Calculated properties

* Li2SrSnS4 [I-42m]: r2SCAN+rVV10 net spin moment 0.00 μB per atom
* Ba$_2$HfO$_6$Zr [Fm-3m]: r2SCAN net spin moment 0.00 μB per atom
* F$_8$GeHf [Cccm]: r2SCAN+rVV10 net spin moment 0.00 μB per atom
* AsSe$_3$V$_3$ [P6$_3$/m]: r2SCAN net spin moment 0.00 μB per atom
* Na$_2$O$_7$Ti$_2$Zn$_2$ [P1]: r2SCAN+U net spin moment 0.00 μB per atom
* AsBeLi [P4/nmm]: HSEsol net spin moment 0.00 μB per atom
* Dy2GeTe [R-3m]: PBE (remark: 4f moments left out) net spin moment 0.00 μB per atom
* N$_3$TaTh [Pnma]: r2SCAN+rVV10 net spin moment 0.00 μB per atom
* F$_3$H$_2$NZn$_2$ [C2]: r2SCAN net spin moment 0.00 μB per atom
* B$_3$BeLiN$_4$ [C2]: r2SCANh net spin moment 0.00 μB per atom
* AgCl$_7$Ta [C2/m]: r2SCAN+rVV10 net spin moment 0.00 μB per atom
* NaLiS [P4/nmm]: r2SCANh net spin moment 0.00 μB per atom
* InIr$_2$K$_3$O$_9$ [P-3m1]: r2SCAN net spin moment 0.00 μB per atom
* Hf$_2$IrTe$_2$ [R-3m]: r2SCAN+rVV10 net spin moment 0.00 μB per atom
* I$_4$MnSn [C2/m]: r2SCAN+rVV10 net spin moment 0.00 μB per atom
* vanadium monoxide [Pmmn]: HSE06+D3 net spin moment 0.00 μB per atom
* Nb7Re3Ru2Ge6 [P1]: r2SCAN net spin moment 0.00 μB per atom
* glaserite tripotassium sodium disulfate: r2SCAN net spin moment 0.00 μB per atom
* BaMn$_4$P$_4$Ra [P4/mmm]: r2SCAN net spin moment 0.00 μB per atom
* CuGe$_3$Mn$_4$O [P6$_3$22]: r2SCAN net spin moment 0.95 μB per atom
* KNaO$_3$Ti [C2/c]: r2SCAN net spin moment 0.00 μB per atom
* CrF$_6$KPd [P4/nmm]: r2SCAN+U (remark: the magnetic order is undecided) net spin moment 0.56 μB per atom
* Bi$_2$CdK [I4/mmm]: r2SCAN net spin moment 0.00 μB per atom
* C15 Cr$_2$Nb [Fd-3m]: r2SCAN net spin moment 0.00 μB per atom